Relaxed structures from a DFT study of the ligand transfer Cl* + Al(CH3)3 → CH3* + AlCl(CH3)2, which hands CH3 to a top La atom (originally bonded to 8 Cl) on LaCl3(10-10)

They can include metastable forms and reference structures, such as a clean host or a free molecule. Learned potentials proposed many of the starting structures, and made any amorphous part.

A slab (AlC3Cl72H9La24), relaxed in r2SCAN+rVV10 with the first 24 atoms held:
109
Lattice="14.9225 0 0 7.4612 13.1115 0 0 0 30" pbc="T T F"
Cl 4.605 1.092 6.001
Cl 12.065 1.092 6
Cl 4.604 5.463 6
Cl 12.065 5.463 6
Cl 12.065 9.834 6
Cl 19.526 9.833 6
Cl 1.692 1.092 7.38
Cl 9.152 1.092 7.381
Cl 9.153 5.463 7.381
Cl 16.614 5.463 7.381
Cl 9.153 9.833 7.381
Cl 16.614 9.833 7.381
La 3.735 3.277 7.649
La 11.196 3.277 7.649
La 11.196 7.648 7.649
La 18.657 7.647 7.649
La 11.196 12.018 7.649
La 18.657 12.018 7.649
Cl 6.613 3.278 7.957
Cl 14.074 3.277 7.956
Cl 6.613 7.648 7.957
Cl 14.074 7.648 7.956
Cl 14.074 12.018 7.957
Cl 21.535 12.018 7.956
Cl 4.499 1.096 9.486
Cl 11.957 1.09 9.481
Cl 4.499 5.459 9.485
Cl 11.957 5.464 9.482
Cl 11.959 9.836 9.484
Cl 19.42 9.83 9.484
La 7.432 1.096 9.775
La 14.884 1.09 9.764
La 7.432 5.459 9.775
La 14.883 5.465 9.765
La 7.428 9.83 9.769
La 14.89 9.836 9.769
Cl 1.926 3.277 9.971
Cl 9.403 3.278 9.97
Cl 9.399 7.647 9.97
Cl 16.855 7.646 9.97
Cl 9.393 12.02 9.97
Cl 16.86 12.019 9.97
Cl 6.303 3.277 11.396
Cl 13.717 3.278 11.379
Cl 6.293 7.639 11.385
Cl 13.74 7.652 11.378
Cl 13.754 12.027 11.386
Cl 21.201 12.014 11.378
Cl 1.146 1.094 12.464
Cl 8.652 1.096 12.48
Cl 8.652 5.459 12.481
Cl 16.068 5.461 12.465
Cl 8.633 9.834 12.469
Cl 16.095 9.833 12.469
Cl 5.539 1.104 13.897
Cl 12.951 1.056 13.906
Cl 5.539 5.451 13.896
Cl 12.951 5.499 13.907
Cl 20.436 9.815 13.869
Cl 12.974 9.852 13.87
La 7.525 3.277 14.111
La 14.915 3.278 14.054
La 7.499 7.646 14.087
La 14.927 7.65 14.081
La 7.466 12.017 14.08
La 14.96 12.021 14.087
Cl 2.941 3.278 14.361
Cl 17.866 7.617 14.353
Cl 10.43 7.655 14.402
Cl 10.405 12.05 14.353
Cl 17.891 12.012 14.401
Cl 10.411 3.277 14.483
Cl 0.81 1.106 15.893
Cl 8.322 1.051 15.917
Cl 15.732 5.448 15.894
Cl 8.323 5.504 15.917
Cl 15.751 9.814 15.882
Cl 8.29 9.853 15.882
La 3.708 1.106 16.195
La 3.708 5.45 16.196
La 18.63 9.787 16.186
La 11.169 9.879 16.186
La 11.221 1.018 16.318
La 11.221 5.537 16.32
Cl 13.147 3.277 16.363
Cl 5.77 3.278 16.489
Cl 5.753 7.639 16.474
Cl 13.215 7.712 16.498
Cl 13.215 12.028 16.474
Cl 20.677 11.955 16.497
Cl 2.829 3.279 17.848
Cl 9.974 3.277 17.841
Cl 17.749 7.613 17.844
Cl 10.286 12.054 17.844
Cl 10.244 7.766 17.858
Cl 17.706 11.901 17.858
H 13.207 1.421 18.292
H 13.207 5.141 18.28
H 11.782 0.688 19.103
C 12.497 1.525 19.121
C 12.5 5.038 19.113
H 11.79 5.879 19.102
Al 11.638 3.283 19.529
H 13.11 1.284 19.999
H 13.12 5.273 19.987
C 10.614 3.29 21.193
H 9.996 2.394 21.302
H 9.944 4.152 21.261
H 11.268 3.33 22.07

A slab (AlC3Cl72H9La24), relaxed in r2SCAN+rVV10 with the first 24 atoms held:
109
Lattice="14.9225 0 0 7.4612 13.1115 0 0 0 30" pbc="T T F"
Cl 4.605 1.092 6.001
Cl 12.065 1.092 6
Cl 4.604 5.463 6
Cl 12.065 5.463 6
Cl 12.065 9.834 6
Cl 19.526 9.833 6
Cl 1.692 1.092 7.38
Cl 9.152 1.092 7.381
Cl 9.153 5.463 7.381
Cl 16.614 5.463 7.381
Cl 9.153 9.833 7.381
Cl 16.614 9.833 7.381
La 3.735 3.277 7.649
La 11.196 3.277 7.649
La 11.196 7.648 7.649
La 18.657 7.647 7.649
La 11.196 12.018 7.649
La 18.657 12.018 7.649
Cl 6.613 3.278 7.957
Cl 14.074 3.277 7.956
Cl 6.613 7.648 7.957
Cl 14.074 7.648 7.956
Cl 14.074 12.018 7.957
Cl 21.535 12.018 7.956
Cl 4.498 1.092 9.484
Cl 11.959 1.092 9.485
Cl 4.498 5.463 9.484
Cl 11.959 5.462 9.484
Cl 11.959 9.832 9.484
Cl 19.42 9.834 9.485
La 7.428 1.094 9.767
La 14.889 1.091 9.772
La 7.428 5.465 9.769
La 14.889 5.461 9.769
La 7.428 9.835 9.772
La 14.889 9.832 9.767
Cl 1.935 3.275 9.971
Cl 9.396 3.28 9.968
Cl 16.858 7.646 9.968
Cl 9.396 7.65 9.971
Cl 9.396 12.018 9.971
Cl 16.857 12.018 9.968
Cl 6.286 3.28 11.381
Cl 13.749 3.275 11.388
Cl 13.748 7.645 11.381
Cl 6.286 7.651 11.388
Cl 13.744 12.018 11.379
Cl 21.209 12.019 11.392
Cl 1.168 1.087 12.478
Cl 8.636 1.094 12.462
Cl 8.633 5.466 12.469
Cl 16.095 5.459 12.47
Cl 8.628 9.839 12.478
Cl 16.098 9.831 12.463
Cl 5.521 1.099 13.88
Cl 12.982 1.092 13.891
Cl 5.522 5.465 13.885
Cl 12.985 5.461 13.885
Cl 12.983 9.825 13.877
Cl 20.441 9.835 13.891
La 7.485 3.28 14.083
La 14.958 3.276 14.09
La 7.494 7.65 14.089
La 14.948 7.645 14.083
La 7.488 12.019 14.104
La 14.949 12.018 14.067
Cl 2.961 3.269 14.375
Cl 10.424 3.29 14.362
Cl 17.886 7.638 14.363
Cl 10.42 7.655 14.373
Cl 10.415 12.019 14.381
Cl 17.877 12.018 14.394
Cl 0.84 1.085 15.911
Cl 8.311 1.098 15.877
Cl 8.307 5.466 15.896
Cl 15.769 5.46 15.897
Cl 8.3 9.84 15.911
Cl 15.772 9.829 15.881
La 3.736 1.09 16.224
La 11.175 1.134 16.19
La 3.726 5.447 16.211
La 11.187 5.479 16.21
La 11.194 9.835 16.22
La 18.635 9.795 16.191
Cl 13.227 12.013 16.428
Cl 5.772 3.279 16.475
Cl 13.226 3.281 16.476
Cl 5.763 7.646 16.476
Cl 13.232 7.648 16.476
Cl 20.629 12.018 16.502
Cl 10.307 3.287 17.846
Cl 17.769 7.641 17.846
Cl 2.852 3.275 17.855
Cl 10.312 7.649 17.854
Cl 10.34 12.018 17.866
Cl 17.707 12.028 17.893
H 6.924 0.544 18.456
H 14.446 10.375 18.511
H 8.135 1.498 19.312
C 7.495 0.614 19.385
H 15.697 9.498 19.39
C 15.019 10.355 19.442
Al 15.917 12.064 19.824
H 6.775 0.82 20.187
H 14.309 10.138 20.25
H 17.897 13.013 21.188
H 17.917 11.25 21.255
C 17.261 12.125 21.25
H 16.778 12.159 22.234

A slab (AlC3Cl72H9La24), relaxed in r2SCAN+rVV10 with the first 24 atoms held:
109
Lattice="14.9225 0 0 7.4612 13.1115 0 0 0 30" pbc="T T F"
Cl 4.605 1.092 6.001
Cl 12.065 1.092 6
Cl 4.604 5.463 6
Cl 12.065 5.463 6
Cl 12.065 9.834 6
Cl 19.526 9.833 6
Cl 1.692 1.092 7.38
Cl 9.152 1.092 7.381
Cl 9.153 5.463 7.381
Cl 16.614 5.463 7.381
Cl 9.153 9.833 7.381
Cl 16.614 9.833 7.381
La 3.735 3.277 7.649
La 11.196 3.277 7.649
La 11.196 7.648 7.649
La 18.657 7.647 7.649
La 11.196 12.018 7.649
La 18.657 12.018 7.649
Cl 6.613 3.278 7.957
Cl 14.074 3.277 7.956
Cl 6.613 7.648 7.957
Cl 14.074 7.648 7.956
Cl 14.074 12.018 7.957
Cl 21.535 12.018 7.956
Cl 4.5 1.095 9.487
Cl 11.958 1.093 9.483
Cl 4.5 5.46 9.485
Cl 11.958 5.461 9.483
Cl 11.96 9.832 9.486
Cl 19.421 9.834 9.486
La 7.432 1.092 9.769
La 14.883 1.094 9.768
La 7.435 5.462 9.77
La 14.884 5.46 9.768
La 7.426 9.838 9.77
La 14.889 9.829 9.77
Cl 1.93 3.277 9.973
Cl 9.403 3.278 9.964
Cl 16.855 7.641 9.969
Cl 9.397 7.654 9.966
Cl 9.394 12.025 9.968
Cl 16.859 12.011 9.966
Cl 6.311 3.276 11.389
Cl 13.738 3.274 11.401
Cl 13.74 7.629 11.396
Cl 6.29 7.651 11.375
Cl 13.753 12.015 11.376
Cl 21.201 12.037 11.395
Cl 1.162 1.094 12.475
Cl 8.664 1.084 12.465
Cl 8.66 5.47 12.46
Cl 16.083 5.457 12.474
Cl 16.097 9.815 12.465
Cl 8.636 9.853 12.465
Cl 5.553 1.091 13.865
Cl 5.549 5.46 13.862
Cl 12.979 9.831 13.867
Cl 20.442 9.837 13.864
Cl 12.985 1.12 13.993
Cl 12.986 5.429 13.984
La 7.554 3.277 14.085
La 14.985 3.272 14.073
La 14.93 7.632 14.1
La 7.502 7.663 14.062
La 7.468 12.03 14.103
La 14.968 12.003 14.067
Cl 2.984 3.275 14.342
Cl 17.873 7.622 14.347
Cl 10.45 3.276 14.429
Cl 10.434 7.645 14.397
Cl 10.413 12.042 14.353
Cl 17.896 12.023 14.403
Cl 8.292 1.026 15.885
Cl 0.859 1.12 15.921
Cl 15.779 5.43 15.919
Cl 8.287 5.532 15.876
Cl 15.758 9.804 15.878
Cl 8.3 9.856 15.881
La 3.765 1.094 16.178
La 3.762 5.458 16.173
La 18.636 9.8 16.184
La 11.178 9.864 16.187
La 11.138 5.511 16.342
La 11.137 1.047 16.364
Cl 5.826 3.276 16.445
Cl 5.769 7.66 16.454
Cl 13.212 7.686 16.501
Cl 13.232 12.006 16.462
Cl 20.673 11.972 16.504
Cl 13.204 3.273 16.581
Cl 9.946 3.296 17.696
Cl 2.963 3.283 17.826
Cl 17.78 7.611 17.837
Cl 10.319 12.052 17.841
Cl 10.249 7.758 17.873
Cl 17.699 11.89 17.87
H 12.792 0.692 18.59
H 12.914 5.754 18.593
H 11.221 1.394 19.127
Al 13.22 3.227 19.082
H 11.317 5.129 19.146
C 12.31 1.462 19.216
C 12.403 5.029 19.247
H 15.6 2.261 19.353
H 15.651 4.012 19.536
C 15.049 3.124 19.735
H 12.51 1.083 20.226
H 12.615 5.426 20.247
H 15.008 3.008 20.826

A slab (CCl71H3La24), relaxed in r2SCAN+rVV10 with the first 24 atoms held:
99
Lattice="14.9225 0 0 7.4612 13.1115 0 0 0 30" pbc="T T F"
Cl 4.605 1.092 6.001
Cl 12.065 1.092 6
Cl 4.604 5.463 6
Cl 12.065 5.463 6
Cl 12.065 9.834 6
Cl 19.526 9.833 6
Cl 1.692 1.092 7.38
Cl 9.152 1.092 7.381
Cl 9.153 5.463 7.381
Cl 16.614 5.463 7.381
Cl 9.153 9.833 7.381
Cl 16.614 9.833 7.381
La 3.735 3.277 7.649
La 11.196 3.277 7.649
La 11.196 7.648 7.649
La 18.657 7.647 7.649
La 11.196 12.018 7.649
La 18.657 12.018 7.649
Cl 6.613 3.278 7.957
Cl 14.074 3.277 7.956
Cl 6.613 7.648 7.957
Cl 14.074 7.648 7.956
Cl 14.074 12.018 7.957
Cl 21.535 12.018 7.956
Cl 4.496 1.089 9.484
Cl 11.96 1.093 9.486
Cl 4.496 5.465 9.484
Cl 11.96 5.461 9.485
Cl 11.96 9.832 9.485
Cl 19.421 9.835 9.484
La 7.425 1.088 9.767
La 14.892 1.092 9.769
La 7.424 5.465 9.764
La 14.891 5.464 9.77
La 7.429 9.834 9.771
La 14.888 9.832 9.774
Cl 1.939 3.278 9.969
Cl 9.391 3.276 9.97
Cl 9.396 7.648 9.968
Cl 16.858 7.651 9.97
Cl 9.398 12.017 9.968
Cl 16.857 12.018 9.971
Cl 6.271 3.275 11.375
Cl 13.762 3.279 11.383
Cl 13.75 7.644 11.392
Cl 6.284 7.654 11.383
Cl 13.748 12.015 11.391
Cl 21.215 12.02 11.388
Cl 1.192 1.086 12.468
Cl 8.62 1.09 12.468
Cl 8.618 5.465 12.458
Cl 16.108 5.469 12.473
Cl 8.639 9.831 12.472
Cl 16.09 9.835 12.48
Cl 5.52 1.083 13.89
Cl 13.009 1.112 13.872
Cl 13.004 5.436 13.897
Cl 5.512 5.473 13.878
Cl 12.989 9.828 13.899
Cl 20.449 9.841 13.887
La 7.469 3.279 14.06
La 14.985 3.277 14.079
La 14.953 7.646 14.1
La 7.495 7.65 14.083
La 7.502 12.016 14.091
La 14.958 12.021 14.1
Cl 10.426 3.282 14.285
Cl 2.976 3.275 14.375
Cl 10.418 7.611 14.378
Cl 17.883 7.665 14.383
Cl 10.429 11.999 14.385
Cl 17.876 12.044 14.367
Cl 0.861 1.087 15.901
Cl 8.315 1.157 15.916
Cl 8.289 5.431 15.883
Cl 15.783 5.462 15.906
Cl 8.313 9.819 15.905
Cl 15.774 9.844 15.914
La 3.728 1.076 16.213
La 11.196 1.194 16.168
La 11.174 5.339 16.203
La 3.727 5.476 16.208
La 11.188 9.782 16.212
La 18.651 9.874 16.207
Cl 5.761 3.281 16.471
Cl 13.275 3.264 16.508
Cl 13.23 7.62 16.475
Cl 5.773 7.654 16.471
Cl 13.239 12.018 16.481
Cl 20.699 12.037 16.461
C 10.398 3.311 17.762
H 9.425 3.823 17.797
Cl 10.317 7.568 17.848
Cl 17.793 12.095 17.841
Cl 2.859 3.276 17.857
Cl 17.791 7.672 17.857
Cl 10.328 11.988 17.858
H 10.192 2.4 18.354
H 11.077 3.865 18.44
